crystal	symmetry	functional	result
cubic CsRbBrCl	F-43m	r2SCAN+rVV10	formation energy -2.1 eV/atom
rhombohedral Pd6Cu3Ag2	R-3m	DFT-r2SCAN	colour CIELAB (L*) 83; colour CIELAB (a*) 1; colour CIELAB (b*) 4; colour CIELAB (C*) 4
tetragonal LaRu2Ga2C	P4/mmm	DFT-r2SCAN	shear modulus 97.2 GPa; Young's modulus 242 GPa; Poisson ratio 0.25; density 8.48 g/cm³; hydrostatic bulk modulus 154 GPa; universal anisotropy index 0.28
triclinic C8H11ClCuN2O3S	P-1	r2SCAN+rVV10 shifted to the HSE06 gap	onset of direct absorption at 1 per μm 4.23 eV; theoretical onset above band gap 0.52 eV; onset of direct absorption at 10 per μm 4.95 eV; direct absorption at 589 nm 0.00 per μm; efficiency of an ideal solar cell 0.5 μm thick by direct absorption 0.0 %